First-principles data

crystal & symmetry & system & method & remark & result \\
\hline
antipolar orthorhombic (Pbca) ZrO2 with Gd on 3.12% of the cation sites and F on 1.56% of the anion sites & - & stress-free, one quasi-random Zr31GdO63F cell & DFT-LDA & not checked against measurements & shortest lattice parameter of the pseudocubic cell 4.998 Å; length of the middle pseudocubic axis 5.045 Å; maximum pseudocubic lattice parameter 5.219 Å \\
amorphous indium-zinc oxide (1:5 In:Zn) & - & 12 In atoms, defect-free, quenched sample 1 & HSE06 on r2SCAN geometries & such values missed their lab check, which had only other elements; a learned potential made the glass & site-averaged absolute value of C_Q for ¹¹⁵In (all In sites) 204 MHz; magnitude of the ¹¹⁵In quadrupole coupling constant C_Q averaged over the 8 atoms with 5 O nearest neighbors 219 MHz; magnitude of the ¹¹⁵In quadrupole coupling constant C_Q averaged over the 4 atoms with 6 O nearest neighbors 173 MHz \\
amorphous gallium-zinc oxide (1:5 Ga:Zn) & - & O atom (neighbours Zn at 1.82 Å (which has 3 O), Zn at 1.94 Å (4 O), Zn at 1.94 Å (4 O); 3.07 Å from the defect) at an O vacancy holding one H (charge 0; as H on metal; the missing O was bonded to 1 Ga and 3 Zn; nearest metals Ga at 1.7 Å, Zn at 2.1 Å, Zn at 2.1 Å, Zn at 2.5 Å and Ga at 3.2 Å) & HSE06 on r2SCAN geometries & a learned potential made the glass; this form is never the stable one in HSE06 & atomic s spin population ρs in the PAW sphere 0.004 electrons; p spin population ρp inside the atom's PAW sphere 0.045 electrons \\
bcc Mo(110) / about 10 Å of melt-quenched TaN / fcc Cu(111) junction & - & mean of 3 small samples, listed from the bottom up, matched at 11:14 surface cells, strained by up to 1.7%, each crystal's close-packed rows turned from the last one's by 4° & r2SCAN + Landauer transport & this method missed its lab check on sharp joins of pure metals; a learned potential made the glass & specific resistance 4.06 fΩ m² \\
aqueous protolysis reaction [Cr(NH3)3(H2O)3]³⁺ ⇄ [Cr(NH3)3(OH)(H2O)2]²⁺ + H⁺ & - & - & LC-ωPBE-D3(BJ)/SMD//B3LYP-D4 with no outer waters and a literature proton hydration energy & the same calculation in ωB97M-V/SMD missed its lab check; the method's mean absolute error on like measurements is 4.1 log units & pKa value at 25 °C 0.6 \\
gas-phase dissociation PH(NMe2) → P(NMe2) + H & - & - & B2GP-PLYP-D3(BJ)//ωB97X-D3(BJ) & not checked against measurements & D_0 3.12 eV \\
gallium(III) phosphide & F-43m, no. 216 & Al_Ga at the ISF on the (111) plane, charge 0 & r2SCAN (VASP) & - & net atomic charge of Al from Bader analysis, site nearest the fault plane 2.1 e; closest aluminum–phosphorus contact at the position nearest the plane of the fault 2.365 Å; Al off-site displacement (site nearest the fault plane) 0.01 Å; net atomic charge of Al from Bader analysis, far from the fault 2.1 e; shortest nearest-neighbour distance d(Al–P) at a site remote from the fault 2.363 Å; off-site shift Δr(Al) at a site remote from the fault 0.00 Å \\
LaF3(0001) & - & reaction La* + 3 F* + 2 Hhfac(g) → La vacancy + LaF(hfac)2(g) + 2 HF(g) at a top La atom (originally bonded to 9 F), 1.33 nm² cell & HSE06-D3(BJ)//r2SCAN+rVV10 & r2SCAN+rVV10 missed its lab check on which materials etch & overall energy of reaction per atom etched 4.86 eV \\
amorphous WO3 surface bearing 4.1 OH groups per square nanometer, a model of the native oxide on W metal & - & reaction O-H* + Ru(acac)3 → O-Ru(acac)2* + Hacac (Ru(acac)3 = tris(acetylacetonato)ruthenium), 1.46 nm² cell & r2SCAN+rVV10 & an unconfirmed saddle; one patch of a glass that a learned potential made & qB(reacting H, TS) from Bader charge analysis 0.67 e; qB(reacting Ru, TS) from Bader charge analysis 1.70 e \\
AlN (wurtzite), Sr content 12.5% and Ti content 12.5% of cation sites & - & stress-free, one quasi-random Al36Sr6Ti6N48 cell & HSE06 hybrid DFT & the same calculation in r2SCAN+rVV10 missed its lab check & ion-clamped dielectric constant perpendicular to c 4.83; electronic contribution-only relative permittivity ε∞,33, 3 ∥ c 5.00 \\
gas-phase electron-impact dissociative ionization RuI(CO)4 + e⁻ → I⁺ + Ru(CO)4 + 2e⁻ & - & - & r2SCAN-D4//ωB97X-D3(BJ) & not checked against measurements; includes a large, rough spin-orbit shift & thermochemical threshold at 0 K 12.36 eV \\
S-covered RuAl(110) at a coverage of 1.0 S atoms/nm², starting from the clean surface & - & 1.00 nm² cell & r2SCAN+rVV10 & r2SCAN+rVV10's magnetism here may be an artefact; this method missed its lab check on level shifts & WF 4.94 eV; shift in work function (ΔΦ) caused by the surface modification 0.11 eV \\
amorphous In-Ga-Zn-O (In:Ga:Zn = 2:1:1) & - & O atom (bonded to 3 In and 1 Zn at 1.98 to 2.31 Å), defect-free, quenched sample 7 & LAK on r2SCAN geometries & such values missed their lab check; a learned potential made the glass & ¹⁷O QCC (C_Q) -2.07 MHz \\
a free-standing (101) film of 5 cation layers cut from tetragonal (P42/nmc) HfO2 & - & indexed on a 3.6 × 3.6 × 5.2 Å cell, bare & r2SCAN+rVV10 & the same calculation in HSE06 missed its lab check; it may have no barrier to the lower form; only metastable; the k-mesh can miss a band edge & depth of the bulk valence band maximum below the average of the two surface vacuum levels 7.68 eV \\
gas-phase reaction SiCl(CH3)3 + Si(OCH3)(OSiH3)3 → Si(CH3)3(OSi(OSiH3)3) + CH3Cl & - & second reactant: a molecular model of a methoxy group; surface modeled: silica & transition-state theory with Eckart tunneling on ωB97M-V//ωB97X-D3(BJ) & not checked against measurements; one step's saddle wasn't found in DFT & log10 rate constant (cm3 molecule-1 s-1, 100 °C, high-P limit) -48.9; log10 rate constant (cm3 molecule-1 s-1, 200 °C, high-P limit) -42.0; log10 rate constant (cm3 molecule-1 s-1, 300 °C, high-P limit) -37.5; log10 rate constant (cm3 molecule-1 s-1, 400 °C, high-P limit) -34.2 \\
AuTe2Cl & Cmcm & r2SCAN structure, axes a < c < b & HSE06 + Boltzmann transport with a constant relaxation time & the same calculation in r2SCAN missed its lab check on Hall coefficients for a constant mean free path; without dispersion, so weakly bound layers or chains may lie too far apart; its Fermi surface is small, so slight doping could change this greatly; a component's sign depends on the scattering that is assumed; so anisotropic that a polycrystal's value can lie far from the mean; numerically unsure, as it hardly conducts in one direction & 295 K ordinary Hall coeff. (low field, B along a, − for electrons, + for holes) -471 ×10⁻¹⁰ m³/C; low-field ordinary Hall constant at 295 K for a field applied along the b direction (positive if hole-like) 1180 ×10⁻¹⁰ m³/C; ordinary weak-field Hall coefficient at 295 K with the field along the c axis (negative for electron-like carriers) 959 ×10⁻¹⁰ m³/C; directional mean of the ordinary Hall coefficient for ωcτ ≪ 1 at 295 K (RH < 0 for electrons) 557 ×10⁻¹⁰ m³/C \\
one scandium atom on a suspended hexagonal BN single layer with a four-atom nanopore centred on a missing N site, its three neighbours also missing & - & - & r2SCAN+rVV10 & this method missed its lab check & binding energy at the global-minimum site with respect to the free atom, positive if bound 12.19 eV; ETS − E_free atom for penetration through the sheet -12.19 eV; formation energy at the most stable site, referenced to bulk Sc -7.99 eV; energy relative to bulk Sc at the transition state for passing through -7.99 eV; ΔE_min (ref. adatom on pristine sheet) -11.54 eV; relative energy of the pass-through transition state (zero: adatom on pristine sheet) -11.54 eV \\
gaseous TeO2⁺ & - & doublet, cation of: tellurium dioxide & ωB97X-D3(BJ) & - & harmonic vibrational frequency of mode 1 of 3 (ascending order) 223 cm^-1; harmonic vibrational frequency of mode 2 of 3 (ascending order) 686 cm^-1; harmonic vibrational frequency of mode 3 of 3 (ascending order) 996 cm^-1 \\
HCl adsorbed on diamond(100)-(2×1), with one H on each dimer atom & - & coverage 0.99 per nm², intact & RPA+rSE@PBEsol//r2SCAN+rVV10 & not checked against measurements & adsorption energy, defined as E(adsorbate/surface) − E(surface) − E(free adsorbate) -0.15 eV \\
W & Im-3m & Co on W's site & r2SCAN meta-GGA & the same calculation in PBEsol missed its lab check & elastic dipole P, with Pij = P δij (positive for expansion of the host) -6.8 eV \\
the Al vacancy on Al/Cu-terminated D513 Cu2Al3(10-10) & - & ideal cut, lowest-energy termination & r2SCAN + transition-state theory with r2SCAN vibrations & this method missed its lab check on pure metals' adatoms; its lowest form is Cu vacancy plus Cu on Al's site; a lower form of the defect may exist; this ideal face wouldn't be stable in equilibrium & log10 of the defect diffusion coefficient along [010] in cm²/s at 300 °C -12.7; log10 [δ_sD_s (cm³/s)] along [010], 100 °C, stoichiometric compound -32.4; log10 [δ_sD_s (cm³/s)] along [010], 300 °C, stoichiometric compound -24.4; log10 [δ_sD_s (cm³/s)] along [010], 400 °C, stoichiometric compound -22.2 \\
Be-substituted anatase TiO2 with 1 Be on the Ti sublattice and 1 vacancy on the O sublattice per 12 f.u. & - & lowest arrangement found, stress-free, space group Cm, the ideal anatase cell's axes a ≤ b & DFT-LDA & not checked against measurements & cell parameter a 3.649 Å; b 3.736 Å; lattice parameter c 9.640 Å; Vf.u. 32.84 Å^3; max(abs(α − 90°), abs(β − 90°), abs(γ − 90°)) 1.3 degrees \\
Cl substituting for Co at the Σ9 (221)[1-10] symmetric tilt grain boundary in fluorite CoSi2 & - & substituting for Co 0.6 Å from the boundary plane, one solute atom per 1.27 nm² & r2SCAN meta-GGA & not checked against measurements & segregation energy relative to a substitutional site in bulk CoSi2 (negative = favorable segregation) -0.13 eV \\
the reaction Ru(EtCp)2* → Ru(cyclo[C(CHCH3)CHCHCHCH])(EtCp)* + H* on Ru(10-11) & - & - & RPBE//rev-vdW-DF2 & this method puts whole depositions too far uphill & ΔE of reaction with adsorbates at infinite separation -1.60 eV \\
CH3O-covered Mo(111) & - & 1.2 nm² cell & r2SCAN+rVV10//rev-vdW-DF2 & - & mean formation energy per adsorbate at 0.8 per nm², referenced to CH4(g), H2O(g) and H2(g) -0.34 eV; mean formation energy per adsorbate at 3.3 per nm², referenced to CH4(g), H2O(g) and H2(g) -0.40 eV; mean formation energy per adsorbate at 5.8 per nm², referenced to CH4(g), H2O(g) and H2(g) -0.43 eV; mean formation energy per adsorbate at 6.7 per nm², referenced to CH4(g), H2O(g) and H2(g) -0.42 eV; mean formation energy per adsorbate at 8.3 per nm², referenced to CH4(g), H2O(g) and H2(g) -0.32 eV; mean formation energy per adsorbate at 10.0 per nm², referenced to CH4(g), H2O(g) and H2(g) -0.10 eV \\
indium(III) phosphide & - & P_{i}, charge +2, spin 1/2, about C3v symmetry, nucleus: P with 1 P at 2.34 Å and 4 In at 2.63 to 2.75 Å, 2.34 Å from the atom with the most spin, mean of 3 alike & r2SCAN on HSE06 geometries & this charge is never the stable one; the isotropic part lacks core polarization & A_iso(³¹P) 79.0 MHz; ³¹P anisotropic hyperfine coupling constant b (A∥ = a + 2b) 24.2 MHz \\
non-crystalline SiO2 & - & one H2 molecule, at one cell's lowest site, centred 3.04 Å from the nearest atom of the undisturbed glass, closest contact H to O 2.75 Å, at rest & r2SCAN+rVV10 & a learned potential made the glass & total Bader charge of the molecule 0.00 e; molecular bond length 0.747 Å; largest single-atom displacement of the glass network 0.03 Å; glass deformation energy E_def 0.00 eV \\
the gas-phase dissociative electron attachment e⁻ + CuCl(PMe3) → Cu(PMe3) + Cl⁻ & - & - & B2GP-PLYP-D3(BJ)//ωB97X-D3(BJ) & not checked against measurements & thermochemical threshold at 0 K 1.69 eV \\
solid Sn(tBu)2(S2CNMe2)Cl & - & molecular crystal, space group P21/c, 4 formula units per primitive cell, an ordered model of a disordered crystal & PBE0-D4//rev-vdW-DF2 & the same calculation in rev-vdW-DF2 missed its lab check on differences between like compounds & vibrationless sublimation energy Δ_subE at 0 K 118.6 kJ/mol; sublimation enthalpy at 298 K from the static energy with a −2RT correction 113.6 kJ/mol; D4 dispersion correction to the static sublimation energy 118.5 kJ/mol \\
copper (100) surface, bare before adsorption, with 7.9 × 10¹⁴ Cl atoms/cm² adsorbed & - & 1.01 nm² cell & r2SCAN+rVV10 & - & back-bond scission count per cell 0.0 \\
an isolated pair of neutral F and Hf atoms & - & lowest electronic state found, the interaction energy over the bare nuclei's repulsion & scalar-relativistic r2SCAN & not checked against measurements & V(r)/[Z₁Z₂e²/(4πε₀r)] at a separation of 0.5 Å 0.0503; V(r)/[Z₁Z₂e²/(4πε₀r)] at a separation of 0.6 Å 0.0328; V(r)/[Z₁Z₂e²/(4πε₀r)] at a separation of 0.7 Å 0.0212 \\
WSi2 & I4/mmm & Ag migration by the vacancy mechanism, on Si's site, paired with a vacancy of Si & optB86b-vdW on r2SCAN geometries & not checked against measurements; may not be converged with the cell's size & impurity–vacancy binding energy (positive if attractive) -0.27 eV \\